formula  symmetry  method  remark  calculated energy band gap [eV]
La3Th2  R-3m  r²SCAN+rVV10  -  0.0
trigonal Rb2HfCl6  P-3m1  r²SCAN+rVV10  -  4.5
tetragonal SrGa2Cl8  I-4  HSE06  -  5.6
anti-K2NiF4-type K4OBr2  -  HSE06  -  2.2
triclinic La2MgSi3O10  P-1  HSE06  -  6.6
Au2TlSb  P-6m2  r²SCAN  -  0.0
tetragonal NaAlSe2  I4/mcm  DD-RSH-CAM with spin-orbit coupling  -  4.0
monoclinic Sc2Sn3S7  C2/m  HSE06  -  1.6
K2ZnSnAs2  P3m1  HSE06  -  1.0
NaDyTi2O6  R3  HSE06  4f levels left out  4.6
hexagonal SrPtSb  P-6m2  r²SCAN+rVV10  -  0.0
orthorhombic Cu2ZrSeS2  Pmma  HSE06  -  0.8
rhombohedral LiCd2SbTe  R3m  HSE06  -  0.5
trigonal Rb6CdP  P3m1  r²SCAN  -  0.0
rhombohedral Zn(IO3)Cl  R3  HSE06  -  5.6
rhombohedral KHoS2  R-3m  HSE06  4f levels left out  3.1